rMS-RPBEl predicts that a (1 1 0) slab of La₃AuGa₂ intermetallic (space group P4/mmm, #123) (7.9 Å film) (remark: doubtful: it includes the strain energy of another functional's geometry) has a surface energy σ of 0.79 J/m^2.

DFT (PBEsol) gives a neutral tantalum vacancy defect (Vac_Ta) (next to 4 C and 2 N) in C₂N₃Ta₄W (space group Cm, #8) (30-atom cell) a near-Fermi-level density of states (DOS, window half-width ≈ 0.4 eV) of 0.340 states/eV per atom.